Au4Bi3Sn2(001) surface (C2/m), 8.1 Å film; DFT-PBEsol (remark: doubtful); electronic density of states near the Fermi level (within about 0.2 eV) 0.421 states/eV per atom
sodium strontium orthoborate (NaSrBO3) (P2_1/c); DFT-r2SCAN; cell parameter a 5.320 Å; unit-cell parameter b 9.240 Å; unit-cell parameter c 6.034 Å
In2La3Mg3Pd, (10-10)-cut slab, about 13 Å thick (on the ordered crystal's own axes), with Al for the outermost In; DFT-HSE06; theoretical electronic band gap 0.00 eV
AgAl2Au2Ca (P-3m1); DFT-PBEsol; E_f -0.54 eV per atom
As2FeZr6 (P31m), Ga_{As} center, 1 in 6; PET-OMAD-S (machine-learned potential); ΔE_sub 1.61 eV
CuNbTe2(010) surface (P2_1/m), 3.8 Å film; DFT-PBEsol; E_surf 0.68 J m-2
PbSn2Te3(010) surface (Immm), 15.9 Å film; DFT-HSE06; theoretical electronic band gap 0.79 eV
Ir7Mn (I4/mmm), V_{Mn}⁰ center, 32-atom cell; DFT-PBEsol; electronic density of states near the Fermi level (within about 0.4 eV) 0.993 states/eV per atom; spin polarization ratio near the Fermi energy 7.38 %; total spin moment per cell 2.08 μ_B; largest local spin magnetic moment μ_spin 2.602 μ_B